Within ωB97M-V without VV10//ωB97X-D3(BJ), gaseous La(iPr-fmd)2 (name: bis(N,N'-diisopropylformamidinato)lanthanum) (remark: not checked against measurements) is found to have a mean static electronic polarizability of 48.9 Å³. gaseous ZnMe(OiPr) (name: isopropoxo(methyl)zinc) was studied in ωB97M-V without VV10//ωB97X-D3(BJ) (remark: not checked against measurements), where its mean static electronic polarizability equals 11.9 Å³. gaseous AlMe2(OPh) (name: dimethyl(phenoxo)aluminium) was studied in ωB97M-V without VV10//ωB97X-D3(BJ) (remark: not checked against measurements), where its mean static electronic polarizability equals 18.5 Å³. gaseous TaEtCl (name: chloro(ethyl)tantalum) was studied in ωB97M-V without VV10//ωB97X-D3(BJ) (remark: not checked against measurements; a ground state's spin is unsure), where its mean static electronic polarizability equals 14.8 Å³. gaseous ZrCl3(acac) (name: (acetylacetonato)trichlorozirconium) was studied in ωB97M-V without VV10//ωB97X-D3(BJ) (remark: not checked against measurements), where its mean static electronic polarizability equals 23.0 Å³. gaseous Ru(N2) (name: (dinitrogen)ruthenium) was studied in ωB97M-V without VV10//ωB97X-D3(BJ) (remark: not checked against measurements), where its mean static electronic polarizability equals 8.52 Å³. Within ωB97M-V without VV10//ωB97X-D3(BJ), gaseous Ru(C4H6) (name: (butadiene)ruthenium) (remark: not checked against measurements) is found to have a mean static electronic polarizability of 11.9 Å³. gaseous MoBr(CO) (name: bromo(carbonyl)molybdenum) was studied in ωB97M-V without VV10//ωB97X-D3(BJ) (remark: not checked against measurements), where its mean static electronic polarizability equals 13.1 Å³. gaseous NbCl5(CO) (name: carbonylpentachloroniobium) was studied in ωB97M-V without VV10//ωB97X-D3(BJ) (remark: not checked against measurements), where its mean static electronic polarizability equals 20.0 Å³. Within ωB97M-V without VV10//ωB97X-D3(BJ), gaseous Si(vinyl)F3 (name: trifluoro(vinyl)silane) (remark: not checked against measurements) is found to have a mean static electronic polarizability of 6.94 Å³. gaseous GeHCl2 (name: dichlorogermyl radical) was studied in ωB97M-V without VV10//ωB97X-D3(BJ) (remark: not checked against measurements), where its mean static electronic polarizability equals 9.16 Å³. Within ωB97M-V without VV10//ωB97X-D3(BJ), gaseous NiCp (name: (cyclopentadienyl)nickel) (remark: not checked against measurements) is found to have a mean static electronic polarizability of 11.5 Å³.